Formula  Space group  System  Functional  Remark  Substitution energy E_sub [eV]
alpha-quartz GeO2  -  Ni dopant on a Ge site, substituted fraction x = 1/9  HSE06  -  5.09
ZrNi2Si2  I4/mmm  In substituting for Si, 1 in 10  r²SCAN  -  2.42
PbTe3  P4/nmm  Cl substituting for Te (next to 6 Te), 1 in 24  vdW-DF  doubtful: it includes the strain energy of another functional's geometry  -0.82
tetragonal ordered Ba0.2Ca0.8Pd  P4/mmm, no. 123  Pt dopant on a Pd site (13-fold site), substituted fraction x = 1/20  PBEsol  -  -0.41